DFT results

r²SCAN run on (0001)-oriented Al₂Ni₂Co surface in R3̄m, 9.7 Å film finished: nearest-neighbor distance averaged over all atoms = 2.434 Å, vertical distance between the film's topmost and bottommost nuclei = 7.686 Å, min. internuclear distance = 2.422 Å
SevenNet-0 (machine-learned potential) run on Mg2SeTe in P3m1, (11-20) surface, 13.2 Å film finished: specific surface energy = 0.31 J m⁻²
SCAN+rVV10 run on Cd5SSe4 in I-4m2 (remark: doubtful: it includes the strain energy of another functional's geometry) finished: formation enthalpy = -0.69 eV/atom
HSE06 run on NiIrO₄, (010) film, about 12 Å thick ({110} on the underlying tetragonal axes), with C for the outermost O finished: calculated Eg = 0.00 eV
SevenNet-0 (machine-learned potential) run on (101̄0)-oriented CoRh surface in P3̄m1, 6.8 Å film finished: specific surface energy = 2.12 J m⁻²
MS1 run on Sn₃SrBa₄O₁₂ in Im3̄m, neutral hydrogen in an interstitial position (Hᵢ), 40-atom cell, from the pure elements (remark: doubtful: it includes the strain energy of another functional's geometry) finished: E_form = -1.33 eV
HSE06 run on AuRhO2 in P63/mmc, (10-10) surface, 13.3 Å film finished: calculated minimum direct energy gap = 1.254 eV
MS-PBEl run on Mo₄V in C2/m (remark: doubtful: it includes the strain energy of another functional's geometry) finished: formation enthalpy = -0.09 eV/atom